DFT results

According to DFT (r2SCAN), the [1-10]-axis Σ3 (33-2)/(-1 -1 14) asymmetric tilt CSL boundary in Mo (bcc) has a r_void,max (void center to nearest nucleus) of 2.10 Å.